an SnS-type monolayer of SnSe (in a form with no polar shift, on the polar form's lattice) was studied in HSE06 on r2SCAN+rVV10 geometries (remark: not checked against measurements), where its energy relative to the polar form equals 68.54 meV per 4-atom cell.